Calculated properties

HSE run on rock-salt MgO, lead substitutional on magnesium (Pb_Mg), charge +1, spin 1/2, about Oh symmetry, nucleus: Pb with 6 O at 2.24 Å, part of the defect and with the most spin (remark: the isotropic part lacks core polarization) finished: ²⁰⁷Pb hyperfine principal component with the smallest absolute value = 41607 MHz, principal ²⁰⁷Pb hyperfine value, middle in magnitude = 41607 MHz, principal ²⁰⁷Pb hyperfine value, largest in magnitude = 41607 MHz